Computed values

Calculations on orthorhombic Sr2CuAg intermetallic [No. 38] with r2SCAN meta-GGA yield a bulk modulus B of 30 GPa.
Calculations on tetragonal V2NiRh intermetallic [No. 123] with r2SCAN meta-GGA yield a bulk modulus B of 239 GPa.
Calculations on tetragonal silver vanadium telluride AgV2Te4 [No. 141] with r2SCAN+rVV10 yield a bulk modulus B of 58 GPa.
With r2SCAN meta-GGA, we obtain for orthorhombic MnSiPO [No. 26] a bulk modulus B of 60 GPa.
Calculations on rhombohedral ZnAl3 intermetallic [No. 166] with r2SCAN meta-GGA yield a bulk modulus B of 92 GPa.
With r2SCAN+rVV10, we obtain for monoclinic tin sulfide Sn5S6 [No. 12] a bulk modulus B of 42 GPa.
With r2SCAN+rVV10, we obtain for trigonal RhPCl2 [No. 156] a bulk modulus B of 42 GPa.
With r2SCAN meta-GGA, we obtain for orthorhombic Cu6ZnAl5 intermetallic [No. 71] a bulk modulus B of 135 GPa.
Calculations on trigonal Ti2Co3In intermetallic [No. 164] with r2SCAN meta-GGA yield a bulk modulus B of 159 GPa.
Calculations on monoclinic PtCuAl3 intermetallic [No. 11] with r2SCAN meta-GGA yield a bulk modulus B of 129 GPa.
Calculations on orthorhombic TiNbCr intermetallic [No. 74] with r2SCAN meta-GGA yield a bulk modulus B of 118 GPa.
With r2SCAN meta-GGA, we obtain for LaSc3Zn2 [P4/mmm] a bulk modulus B of 57 GPa.
With r2SCAN meta-GGA, we obtain for NiPt2In4 [R-3m] a bulk modulus B of 105 GPa.
Calculations on tetragonal Nb3PdAu intermetallic [No. 107] with r2SCAN meta-GGA yield a bulk modulus B of 188 GPa.
Calculations on triclinic C10H11NO3S [No. 2] with r2SCAN+rVV10 yield a bulk modulus B of 14 GPa.
Calculations on brownmillerite-type Ca2MnGaO5 [No. 62] with r2SCAN+U yield a bulk modulus B of 137 GPa.
Calculations on cubic Ba2ZrGeO6 [No. 225] with r2SCAN meta-GGA yield a bulk modulus B of 175 GPa.
With r2SCAN+rVV10, we obtain for orthorhombic bismuth indium selenide BiIn2Se4 [No. 74] a bulk modulus B of 53 GPa.
Calculations on hexagonal La2Ni3Ga intermetallic [No. 194] with r2SCAN meta-GGA yield a bulk modulus B of 85 GPa.
Calculations on orthorhombic CaNi5Cu7 intermetallic [No. 44] with r2SCAN meta-GGA yield a bulk modulus B of 145 GPa.
With r2SCAN meta-GGA, we obtain for Pd4AgAu4 [I4/mmm] a bulk modulus B of 162 GPa.
Calculations on orthorhombic La2Mg4IrPd intermetallic [No. 38] with r2SCAN meta-GGA yield a bulk modulus B of 60 GPa.
With r2SCAN meta-GGA, we obtain for orthorhombic lanthanum iron carbide La2FeC4 [No. 72] a bulk modulus B of 105 GPa.
With r2SCAN meta-GGA, we obtain for YCu2 [Imma] a bulk modulus B of 88 GPa.